With r²SCAN+rVV10, we obtain for a (01-18)-oriented surface of ZnAlAsS [R3m] a surface formation energy of 0.84 J m⁻². Calculations on a (101)-oriented surface of Ta<sub>4</sub>NiAl [P4/mcc] (spin-unpolarized) with r²SCAN yield a surface formation energy of 2.80 J m⁻². With r²SCAN, we obtain for a (11-20)-oriented surface of PrMg<sub>2</sub>Ni<sub>7</sub>Al<sub>2</sub> [R-3m] (spin-unpolarized) a surface formation energy of 1.55 J m⁻². With GGA-PBEsol, we obtain for a (101)-oriented surface of CdIn<sub>16</sub>Ge<sub>7</sub>Te<sub>32</sub> [I-4] a surface formation energy of 0.21 J m⁻². With r²SCAN, we obtain for a (011)-oriented surface of AgMoO<sub>2</sub>(AsO<sub>4</sub>) [P2<sub>1</sub>2<sub>1</sub>2<sub>1</sub>] a surface formation energy of 0.37 J m⁻². With GGA-PBEsol, we obtain for a (010)-oriented surface of ScZr<sub>2</sub>N<sub>3</sub> [Immm] a surface formation energy of 1.61 J m⁻². With r²SCAN+rVV10, we obtain for the (110) surface of Na2GeS3 [P21/c] a surface formation energy of 0.39 J m⁻². With r²SCAN, we obtain for a (110)-oriented surface of TaIr<sub>8</sub>As<sub>23</sub> [Pm] (remark: may be polar) a surface formation energy of 1.25 J m⁻². With r²SCAN, we obtain for the (20-1) surface of Bi2Si2O7 [C2/m] a surface formation energy of 0.71 J m⁻². Calculations on a (221)-oriented surface of KPb<sub>3</sub>Te<sub>4</sub> [Cmmm] with r²SCAN+rVV10 yield a surface formation energy of 0.23 J m⁻². With r²SCAN, we obtain for a (110)-oriented surface of Sr<sub>2</sub>Ru<sub>3</sub>O<sub>8</sub> [C2/m] a surface formation energy of 1.01 J m⁻². Calculations on the (110) surface of MgCu2Ga3 [P4mm] with r²SCAN yield a surface formation energy of 0.92 J m⁻². With r²SCAN, we obtain for the (131) surface of Ti2ZnGa3 [Cmmm] a surface formation energy of 1.46 J m⁻². Calculations on a (10-11)-oriented surface of CaAl<sub>2</sub>Si<sub>2</sub> [P-3m1] with r²SCAN yield a surface formation energy of 0.70 J m⁻². Calculations on a (010)-oriented surface of KBi<sub>5</sub>Nb<sub>4</sub>O<sub>18</sub> [Cm] with r²SCAN yield a surface formation energy of 0.76 J m⁻². Calculations on a (110)-oriented surface of K<sub>2</sub>BaSnTe<sub>4</sub> [I-42m] with r²SCAN+rVV10 yield a surface formation energy of 0.35 J m⁻². With r²SCAN, we obtain for a (201)-oriented surface of Ta<sub>2</sub>MoIr [P4<sub>2</sub>/mmc] a surface formation energy of 3.00 J m⁻². Calculations on a (10-11)-oriented surface of Mo<sub>6</sub>Ni<sub>7</sub> [R-3m] with r²SCAN yield a surface formation energy of 2.84 J m⁻². With r²SCAN, we obtain for the (001) surface of TaMo [Cmmm] a surface formation energy of 2.93 J m⁻². Calculations on a (111)-oriented surface of Ce<sub>3</sub>HgO [Pm-3m] with r²SCAN+rVV10 yield a surface formation energy of 1.17 J m⁻². With r²SCAN, we obtain for a (001)-oriented surface of Zr<sub>54</sub>Os<sub>17</sub> [Immm] a surface formation energy of 1.94 J m⁻². Calculations on the (11-20) surface of Ta2Cr3Si [P63/mmc] (no spin) with r²SCAN yield a surface formation energy of 3.27 J m⁻². With r²SCAN, we obtain for a (110)-oriented surface of TaSe<sub>4</sub> [P4/mcc] a surface formation energy of 0.06 J m⁻². With r²SCAN, we obtain for a (102)-oriented surface of ordered W<sub>0.5</sub>Mo<sub>0.5</sub>Si<sub>2</sub> [P4/mmm] a surface formation energy of 2.48 J m⁻².